Simulation summary

Task: estimate the PBEsol on r2SCAN+rVV10 geometries result for an unsupported 6-cation-layer HfO₂ (001) slab cleaved from the antipolar Pbca phase (hkl for a 10.0 × 5.2 × 5.0 Å cell, adsorbate-free, 2 Hf → La substitution + 1 O vacancy per 52 Å² cell, La in cation layer 2 (surface = 1)) (remark: not checked against measurements; includes a lasting rearrangement of the host).
Answer: solution energy (taking up hexagonal La2O3 and giving off monoclinic HfO2) 0.203 eV per La and change on doping in the vacuum-level step (face near the dopants minus far face) -0.49 eV